amorphous In-Ga-Zn-O (In:Ga:Zn = 3:2:1), O atom (bonded to 2 In and 1 Ga at 1.82 to 2.27 Å), defect-free, quenched sample 6 by r²SCAN (remark: such values missed their lab check; a learned potential made the glass) => quadrupole coupling C_Q of ¹⁷O 5.23 MHz, field-gradient asymmetry η 0.44
a-GaZnO (Ga:Zn = 1:2), O atom (neighbours Zn at 1.80 Å (which has 3 O), Ga at 1.89 Å (4 O), Zn at 1.99 Å (5 O), Zn at 2.16 Å (4 O); 3.59 Å from the defect) at an O vacancy (charge +2; the missing O was bonded to 1 Ga and 3 Zn; nearest metals Zn at 2.5 Å, Zn at 2.7 Å, Zn at 2.8 Å, Zn at 2.9 Å and Ga at 3.0 Å) by HSE06 on r²SCAN geometries (remark: such values missed their lab check; a learned potential made the glass; includes a lasting rearrangement of the glass) => quadrupole coupling C_Q of ¹⁷O 3.03 MHz, field-gradient asymmetry η 0.64
amorphous In-Ga-Zn-O (In:Ga:Zn = 1:1:2), O atom (bonded to 1 Ga and 2 Zn; 2.39 Å from the defect) at an O vacancy with one H 3.7 Å away (charge -1; as H on metal; the missing O was bonded to 2 Ga and 1 Zn; the metals nearest to the vacant site are Zn at 1.4 Å, In at 1.9 Å, Zn at 2.3 Å, Ga at 3.0 Å and Zn at 3.3 Å) by LAK on r²SCAN geometries (remark: such values missed their lab check; a learned potential made the glass; metals trap two of the electrons, and in HSE06 such forms are almost never as stable as charge +1) => quadrupole coupling C_Q of ¹⁷O -3.49 MHz
amorphous In-Ga-Zn-O (In:Ga:Zn = 1:1:4), O atom (bonded to 2 Ga and 1 Zn; 3.82 Å from the defect) at an O vacancy with one H 4.2 Å away (charge -1; as H on metal; the missing O was bonded to 1 In and 3 Zn; the metals nearest to the vacant site are Ga at 1.5 Å, In at 1.8 Å, Zn at 2.5 Å, Zn at 2.6 Å and Zn at 3.3 Å) by LAK on r²SCAN geometries (remark: such values missed their lab check; a learned potential made the glass; metals trap two of the electrons, and in HSE06 such forms are almost never as stable as charge +1) => quadrupole coupling C_Q of ¹⁷O 4.95 MHz
a-GaZnO (Ga:Zn = 1:1), O atom (bonded to 1 Ga and 2 Zn; 3.40 Å from the defect) at interstitial H (charge +1; as a hydroxyl; nearest metals Ga at 2.4 Å, Zn at 2.6 Å, Zn at 2.9 Å, Ga at 3.2 Å and Zn at 3.2 Å) by r²SCAN (remark: such values missed their lab check; a learned potential made the glass; includes a lasting rearrangement of the glass) => quadrupole coupling C_Q of ¹⁷O 4.52 MHz, field-gradient asymmetry η 0.32
amorphous In-Ga-Zn-O (In:Ga:Zn = 2:1:1), O atom (bonded to 2 In, 1 Ga and 1 Zn; 2.89 Å from the defect) at an O vacancy holding one H (charge -1; as H on metal; the missing O was bonded to 3 In and 1 Zn; nearest metals In at 1.8 Å, In at 2.1 Å, Zn at 2.2 Å, In at 2.3 Å and Ga at 3.2 Å) by HSE06 on r²SCAN geometries (remark: such values missed their lab check; a learned potential made the glass; it may ionize in a larger cell; metals trap two of the electrons, and in HSE06 such forms are almost never as stable as charge +1) => quadrupole coupling C_Q of ¹⁷O 3.16 MHz
a-InGaO (In:Ga = 2:1), O atom (bonded to 4 In; 3.01 Å from the defect) at interstitial H (charge -1; as a hydroxyl; nearest metals Ga at 2.4 Å, In at 2.5 Å, In at 2.7 Å, In at 2.7 Å and In at 2.8 Å) by r²SCAN (remark: such values missed their lab check; a learned potential made the glass; metals trap two of the electrons, and in HSE06 such forms are almost never as stable as charge +1) => quadrupole coupling C_Q of ¹⁷O -1.97 MHz, field-gradient asymmetry η 0.60
amorphous In-Ga-Zn-O (In:Ga:Zn = 1:4:1), O atom (bonded to 1 In and 2 Ga at 1.84 to 2.11 Å), defect-free, quenched sample 4 by HSE06 on r²SCAN geometries (remark: such values missed their lab check; a learned potential made the glass) => quadrupole coupling C_Q of ¹⁷O 6.42 MHz